{"formula": "a shorted capacitor of wurtzite Al0.67Sc0.33N (0001) between Ti-ended TiN(111) electrodes", "case": "8 cation planes thick, ordered alloy with zigzag chains of the rarer cation, rock-salt TiN strained to fit the film, single domain, with Si in place of all the outermost cations at its top interface", "xc": "LDA on r2SCAN+rVV10 geometries", "remark": "not checked against measurements; the electrode is strained by up to 5.6%; an interface reacted", "[E(P↑) − E(P↓)]/A [J/m²]": -1.28}